DFT results

Si(001) 2x1 (rest of the surface covered with Cl), reaction Si(SiH3)4(g) → Si(SiH3)3* + SiH3* (dissociative adsorption) at the two atoms of one dimer (bare Si and bare Si), 2.36 nm² cell by RPBE//r2SCAN+rVV10 (remark: not checked against measurements) -> binding energy of the reactant to the surface (negative if bound) 0.36 eV, reaction energy ΔEr with respect to the isolated reactants 0.29 eV
In2O3 (amorphous), O atom (neighbours In at 2.08 Å (which has 5 O), In at 2.13 Å (5 O), In at 2.38 Å (6 O), In at 2.64 Å (6 O); 3.89 Å from the defect) at an O vacancy (charge 0; the missing O was bonded to 4 In; nearest metals In at 1.8 Å, In at 2.2 Å, In at 2.9 Å, In at 3.0 Å and In at 3.1 Å) by r2SCAN ΔSCF (remark: not checked against measurements; a learned potential made the glass; it may ionize in a larger cell; includes a lasting rearrangement of the glass) -> O 1s core-level shift (CLS) from the mean O binding energy in the pristine film -0.25 eV
hydroxylated m-ZrO2(-111), bridging OH coverage 4.5 nm⁻², reaction C4H12NOSi* + H2O → C4H13NOSi + OH* at a full inhibitor layer of bis(dimethylamino)dimethylsilane (bound by SiMe2(NMe2)2 + H* → SiC4H12N* + C2H7N; 2.3 per nm²), 1.33 nm² cell by r2SCAN+rVV10 -> newly formed H-O bond length in the product 0.99 angstrom, newly formed O-Zr bond length in the product 2.07 angstrom
magnesium-doped ZrO2, monoclinic P21/c polymorph, 3.12% cation-site substitution, 1.56% of O sites vacant as compensation, clamped to the polar phase's (001) plane at +1% biaxial strain, in its own lowest orientation, one quasi-random Zr31MgO63 cell by DFT (LDA) (remark: not checked against measurements) -> mean static relative permittivity at constant strain 19.6, out-of-plane static permittivity at fixed strain, long axis along the film normal and twofold axis in plane 16.2, tr(ε∞)/3 5.23, smallest principal static relative permittivity, strain-clamped 16.1, middle principal static relative permittivity at fixed strain 21.0, highest principal component of the static clamped-strain permittivity 21.6
Sc-doped wurtzite AlN with Sc on 41.7% of cation sites, filling adjacent (0001) planes one after another, stress-free, Al28Sc20N48 cell by DFT (LDA) -> vL along c at constant D 8.64 km s⁻¹
wurtzite AlN (P63mc), Zr on Al's site, charge +1, no free-carrier scattering, 1e20 defects/cm³, averaged over directions by HSE06 (partly with r2SCAN force constants) + T-matrix and Boltzmann transport (remark: the same calculation in r2SCAN missed its lab check on dopants that give free carriers; the defect's scattering is probably a little low) -> κ_lat(200 K) 196 W/m·K, κ_lat(400 K) 110 W/m·K, κ_lat(600 K) 78.6 W/m·K
reaction CHCHC* → C2H2* + C* on Si-terminated hexagonal MoSi2(10-11) by rev-vdW-DF2 (remark: not checked against measurements) -> reaction energy for separately adsorbed reactants and products 0.20 eV
N2_S defect in free-standing single-layer 2H-MoS2 by rev-vdW-DF2 (remark: the same atoms are lower as another defect; not checked against measurements) -> charge-neutral formation energy with respect to N2 gas and α-sulfur 3.22 eV
a 6-atom Pd cluster on bare α-Al2O3(0001), lowest form found, unreacted with the surface by rev-vdW-DF2 (remark: the same calculation in r2SCAN+rVV10 missed its lab check) -> energy gain per atom on clustering of isolated adatoms (positive if clustering is favorable) 1.03 eV, energy to remove one atom from the cluster as an isolated adatom 1.49 eV, ΔE per atom relative to bulk metal 1.38 eV, per-atom atomisation energy of the adsorbed cluster into gas-phase atoms, leaving the clean slab 2.64 eV, E_frag (4 + 2 atoms, fragments adsorbed) 1.84 eV, E_frag (3 + 3 atoms, fragments adsorbed) 2.56 eV
bare Cu(111), one impact of a neutral 25 eV H atom, incident along the normal, on a line that passes 0.71 Å from Cu at the top and 1.90 Å from Cu at the top, slab at 0 K, depths below the host's highest atom, negative above it by r2SCAN molecular dynamics (remark: the total energy wasn't well conserved; one trajectory, not a mean; leaves out the loss to the electrons, which may be larger) -> kinetic energy (KE) of the substrate atoms at a simulation time of 26.6 fs 1.23 eV, kinetic energy (KE) of the substrate atoms at a simulation time of 67.2 fs 0.26 eV
hydrogenated silicon nitride glass (SiN:H, H atomic fraction 20%) represented by Si44N62H26, reaction Si-H + H2O → Si-OH + H2 of one molecule with one Si-H bond, at one 1.48 Å bond picked for a low product, with the attacked Si bonded to 1 H and 3 N, and the leaving H to 1 Si by PBE0-D3(BJ) on r2SCAN+rVV10 geometries (remark: not checked against measurements; the glass is a bond-switching model) -> encounter complex energy relative to the infinitely separated molecule and glass -0.67 eV
low quartz (silicon dioxide), P_{O}, charge +1, spin 1, about C1 symmetry, nucleus: O with 2 Si at 1.62 to 1.63 Å, 2.87 Å from the atom with the most spin by r2SCAN on HSE06 geometries (remark: the ground state is unsure) -> ¹⁷O CQ -4.65 MHz, spin density integrated over the atom's Voronoi cell 0.064 electrons
the gas-phase reaction HfCl4 + Si(OH)2(OSiH3)2 → Hf(OSi(OH)(OSiH3)2)Cl3 + HCl, second reactant: a molecular model of a geminal silanol; surface modeled: silica by ωB97X-D3(BJ) -> length of the newly formed H–Cl bond in the second product 1.28 angstrom, H-Cl Mayer BO (bond formed, product 2) 0.99
amorphous In-Ga-Zn oxide (In:Ga:Zn = 4:1:1), In atom (bonded to 6 O; 3.98 Å from the defect) at an O vacancy holding one H (charge +1; as H on metal; the missing O was bonded to 2 In and 1 Ga; nearest metals In at 2.0 Å, In at 2.2 Å, Ga at 2.9 Å, In at 3.3 Å and In at 3.9 Å) by HSE06 on r2SCAN geometries (remark: such values missed their lab check, which had only other elements; a learned potential made the glass; includes a lasting rearrangement of the glass) -> C_Q(¹¹⁵In) 255 MHz
chromium–niobium neutral-atom pair in isolation, lowest electronic state found, the interaction energy over the bare nuclei's repulsion by scalar-relativistic r2SCAN (remark: not checked against measurements) -> screening function Φ(R = 1.2 Å) 0.00260, screening function Φ(R = 1.3 Å) 0.00146, screening function Φ(R = 1.4 Å) 0.000727, screening function Φ(R = 1.5 Å) 0.000280, screening function Φ(R = 1.6 Å) 4.23e-05, screening function Φ(R = 1.8 Å) -0.000170
0°-aligned BN bilayer undergoing interlayer slip from Ab-Bc to Ab-Ca stacking, under a vertical pressure of 1 GPa, sites lettered from the bottom, anions in capitals by DFT (LDA) (remark: not checked against measurements) -> shear domain wall energy (Frenkel-Kontorova model) 0.860 eV/nm, tensile domain wall energy γDW from the Frenkel-Kontorova model 1.391 eV/nm, FK-model width of a tensile domain boundary 9.15 nm
Gd-doped tetragonal (P42/nmc) Hf0.5Zr0.5O2 with Gd on 6.25% of cation sites and compensating vacancies on 1.56% of O sites, clamped to the polar phase's (111) plane at -3% biaxial strain, in its own lowest orientation, one quasi-random Hf15Zr15Gd2O63 cell by HSE06 on r2SCAN+rVV10 geometries (remark: not checked against measurements; the tetragonal cell is distorted, and is tetragonal only on average; 4f levels left out) -> calculated bandgap energy (counting any defect levels) 5.7 eV
a-HfO2 with an OH site density of 6.7 sites/nm², reaction O-[C5H13O2Si]* + MoO2Cl2 → O-MoO2Cl* + [C5H13O2Si]Cl* at a full inhibitor layer of trimethoxy(propyl)silane (bound by Si(nPr)(OMe)3 + H* → SiC5H13O2* + CH4O; 2.5 per nm²), less one molecule per cell,, 1.19 nm² cell, gas at 10 Pa by transition-state theory on ωB97M-V//r2SCAN+rVV10 (remark: not checked against measurements; one patch of a glass that a learned potential made; with estimated vibrations) -> log10 k_fwd (k_fwd in s⁻¹, adsorbed reactant) at 400 °C 1.9
CH2CC* → CH2* + C2* step on Si-terminated RhSi(011), MnP prototype, with b < a < c by rev-vdW-DF2 (remark: not checked against measurements) -> reaction energy for separately adsorbed reactants and products 0.74 eV
HfCp2Me2 adsorbed on diamond(100)-(2×1), with one H on each dimer atom, coverage 0.99 per nm², intact by rev-vdW-DF2//r2SCAN+rVV10 (remark: not checked against measurements) -> adsorption energy, defined as E(adsorbate/surface) − E(surface) − E(free adsorbate) -0.52 eV
N3≡Ga• dangling bond near the SiO2/GaN polar-face interfaces, 0.7 Å into the GaN from interface 1, the Ga face, (0001), of GaN against SiO2, total charge 0, reaction: Ga• + H2O → Ga-OH + H by DFT-r2SCAN (remark: one path at one site in one model; the released atom ends up bonded, not free; not checked against measurements) -> initial-state energy relative to the isolated neutral dangling bond and gas-phase H2O -1.48 eV
adlayer of tmm on Ru(0001), 1.02 nm² cell, tmm: trimethylenemethane by rev-vdW-DF2 -> work function at an adsorbate density of 1.0 nm⁻² 4.72 eV, average QTAIM (Bader) charge per adsorbate at 1.0 nm⁻² -0.40 e, work function at an adsorbate density of 2.0 nm⁻² 4.29 eV, average QTAIM (Bader) charge per adsorbate at 2.0 nm⁻² -0.46 e, work function at an adsorbate density of 2.9 nm⁻² 4.04 eV, average QTAIM (Bader) charge per adsorbate at 2.9 nm⁻² -0.52 e
low-density a-InGaZnO4 model with ρ = 5.53 g·cm⁻³, O atom (neighbours Ga at 1.92 Å (which has 4 O), Zn at 1.97 Å (4 O), Zn at 2.01 Å (4 O), In at 2.26 Å (6 O); 2.45 Å from the defect) at an O vacancy holding one H (charge -1; as H on metal; the missing O was bonded to 1 In and 2 Zn; nearest metals Zn at 1.2 Å, In at 1.9 Å, Zn at 2.1 Å, Ga at 3.1 Å and Zn at 3.7 Å) by LAK on r2SCAN geometries (remark: such values missed their lab check; a learned potential made the glass; metals trap two of the electrons, and in HSE06 such forms are almost never as stable as charge +1; includes a lasting rearrangement of the glass) -> ¹⁷O NMR quadrupolar coupling parameter C_Q 2.48 MHz, quadrupolar asymmetry 0.30
the reaction AlH(N(CH3)2)2* → AlH(N(CH3)2)* + N(CH3)2* on Al/Rh-terminated RhAl(110) by harmonic transition-state theory on optB88-vdW//rev-vdW-DF2 (remark: the same calculation in rev-vdW-DF2 missed its lab check on barriers) -> lg(k_fwd/s⁻¹) at 200 °C 4.4, lg(k_fwd/s⁻¹) at 300 °C 6.1, lg(k_fwd/s⁻¹) at 400 °C 7.3, lg(k_rev/s⁻¹) at 300 °C, site-normalised, unit coverages 10.1, reactive sticking coefficient at 300 °C (log10) 0.0
layer of (001)-oriented m-HfO2 with an amorphous SiO2 underlayer, O vacancy with 2 La in place of 2 Hf beside it (charge -1; spin moment 1 μB; 0.9 Å into the monoclinic HfO2 from the interface; nearest its centre are La at 1.8 Å, La at 1.9 Å and O at 2.3 Å) in a stack by PBEsol on HSE06 geometries (remark: atoms' shifts narrowly missed their lab check; one small model of the interface; includes a wider rearrangement of the stack) -> defect-induced initial-state Si 2p core-level shift for one atom 4.8 Å from the defect center -0.85 eV
nickel disilicide (NiSi2), open step edge parallel to [11-2] between (111) terraces, fluorite structure, unreconstructed, terrace ending in a whole Si-Ni-Si layer, one layer high, from the vicinal (021) surface with terraces 3.8 Å wide, lowest-energy edge termination in PBEsol at midway chemical potentials, whose least coordinated atom is Si with 6 neighbours, with 1 more Si atom per period than the crystal and its terraces would have by RPBE on rescaled PBEsol geometries (remark: such dipoles came out smaller than the few measured ones) -> step dipole moment per repeat unit (positive when it reduces the work function) -0.212 D
added fluorine atom in amorphous Ta2N, in one cell, at the most stable site, with nearby atoms Ta 2.14, Ta 2.16, Ta 2.21 Å away by DFT-r2SCAN (remark: a most stable site has a host atom moved to another place, and a lower one may have been missed; a learned potential made the glass) -> Bader atomic charge q(F) -0.81 e, F partial volume (approx.) 5.2 Å^3, max. host atom displacement (N moves most) 1.65 angstrom
gas-phase reaction HfCl3 → HfCl2 + Cl by a collision-limit estimate on r2SCAN-D4//PBE0-D3(BJ) with Lindemann falloff (remark: not checked against measurements) -> log10(k_max / s⁻¹) at 300 °C in 100 Pa N2, with k_max an upper bound on the rate constant -33.3
gas-phase dissociation WCp(CO)(NO) → WCp(NO) + CO by PBE0-D3(BJ)//ωB97X-D3(BJ) (remark: not checked against measurements; the double hybrid and the other functionals disagree; a ground state's spin is unsure) -> D_0 2.58 eV
gaseous RhH(PF3)3, name: hydridotris(trifluorophosphine)rhodium by binary-encounter-Bethe (BEB) theory on Hartree-Fock orbitals with an ωB97M-V threshold (remark: not checked against measurements; Hartree-Fock's electronic state may differ from DFT's) -> total ionization cross section at an incident electron energy of 70 eV 18.5 Å², total ionization cross section at an incident electron energy of 100 eV 19.7 Å², total ionization cross section at an incident electron energy of 200 eV 17.9 Å², total ionization cross section at an incident electron energy of 500 eV 11.8 Å², total ionization cross section at an incident electron energy of 1000 eV 7.46 Å²
wurtzite Al0.67Sc0.33N with 16.7% B on the cation sublattice, (0001) film at +2% biaxial strain, one quasi-random Al24Sc16B8N48 cell by DFT-r2SCAN (remark: not checked against measurements) -> static dielectric tensor component ε11 = ε22 at constant strain (3 ∥ c) 11.30, ε33^S (static) 17.97
gaseous Al(MeCp), name: (methylcyclopentadienyl)aluminium by binary-encounter-Bethe (BEB) theory on Hartree-Fock orbitals with an ωB97M-V threshold (remark: not checked against measurements) -> total ionization cross section at an incident electron energy of 8 eV 0.0458 Å², total ionization cross section at an incident electron energy of 10 eV 1.17 Å², total ionization cross section at an incident electron energy of 12 eV 2.63 Å², total ionization cross section at an incident electron energy of 15 eV 4.46 Å², total ionization cross section at an incident electron energy of 20 eV 7.93 Å², total ionization cross section at an incident electron energy of 30 eV 12.7 Å²